{"formula": "LiGdP₄O₁₂ (lithium gadolinium tetraphosphate)", "sg": "C2/c, monoclinic", "xc": "r²SCAN", "magnetization [T]": 0.36}
{"formula": "Cu₂La₃Rh₂Si₄", "sg": "Immm, orthorhombic", "xc": "r²SCAN", "shear modulus G [GPa]": 65.4, "Young modulus [GPa]": 164, "Poisson ratio (ν)": 0.26, "density ρ [g/cm³]": 6.70, "bulk modulus B [GPa]": 112, "AU": 0.14}
{"formula": "Pt2Au13", "sg": "P-1", "xc": "r²SCAN", "ΔHf [eV/atom]": 0.0}
{"formula": "AgMg₂N", "sg": "Cmcm, orthorhombic", "xc": "r²SCAN", "density ρ [g/cm³]": 4.76}